## Cu(111) (clean surface), reaction C12H28NSi* + H2O → SiMe2(nOct)(NMe2) + OH* at a full inhibitor layer of (dimethylamino)dimethyl(octyl)silane (bound by SiMe2(nOct)(NMe2) → SiC12H28N* + ½ H2; 1.3 per nm²), 1.48 nm² supercell
r²SCAN+rVV10 results
remark: crowded by its periodic images
zero-point correction to the TS energy referenced to the separated reactants: -0.05 eV